Calculated properties

crystal  symmetry  case  functional  remark  result
orthorhombic SnGeO4(010) slab  Cmmm  6.6 Å film  DFT-PBE  -  computed min. direct gap 1.263 eV
tetragonal CuIrMo6  P4/mmm  neutral copper-site vacancy, 32-atom cell  DFT-PBE  -  average nearest-neighbor outward relaxation at the defect site -0.014 Å; largest host-atom relaxation distance 0.021 Å
L10 PtNi(110) slab  P4/mmm  3.8 Å film  DFT (LDA)  doubtful: it includes the strain energy of another functional's geometry  E_surf 2.7 J m⁻²
monoclinic Pt2Sn2S7Se  Cm  atomically thin sheet, 1 layer  PET-OMat-S+D3(BJ) (machine-learned potential)  -  energy of cleavage 0.4 J m⁻²
orthorhombic Ge2NI  Pmn21  atomically thin sheet, 1 layer  rev-vdW-DF2  -  nearest-neighbor distance averaged over all atoms 2.183 Å; vertical distance between the top and bottom atoms 6.902 Å; a 3.771 Å; lattice parameter b 5.130 Å
MoSi3C4  P3m1  (11-20) surface, 6.2 Å film  revPBE  doubtful: it includes the strain energy of another functional's geometry  E_surf 2.2 J m⁻²
HfZrTi6Si8  Cmmm  -  DFT-PBEsol  -  average distance from Zr to its 12 nearest neighbors 2.805 Å
orthorhombic WTiK2O6  Amm2  substitutional nitrogen on the oxygen site (next to 1 W), 1 in 18  DFT-PBEsol  doubtful  DOS within ~0.4 eV of EF 0.149 states/eV per atom
orthorhombic CaCsCl3  Cmmm  neutral cesium-site vacancy, under -1.5% of biaxial strain in the (110) plane (on the ordered crystal's own axes), 30-atom cell, from the pure elements  DFT-PBE  -  formation energy E_f 5.4 eV
SnGeSTe  R3m  (11-20) surface, 8.2 Å film  DFT-PBE  -  ionization potential 4.7 eV
rhombohedral Mn2NH  R-3m  neutral nitrogen-site vacancy, 28-atom cell  DFT-PBEsol  -  DOS within ~0.4 eV of EF 0.683 states/eV per atom; spin polarisation of the electronic states near the Fermi level -2.78 %; total magnetic moment per cell 27.03 Bohr magnetons; maximum local spin moment 1.985 Bohr magnetons
hexagonal HfC  P63mc  neutral hafnium-site vacancy (site 1 of 2), 32-atom cell  DFT-PBEsol  doubtful: the moment doesn't fit the electron count, so bands are partly filled on this k-mesh  total magnetic moment per cell 0.890 Bohr magnetons; maximum local spin moment 0.109 Bohr magnetons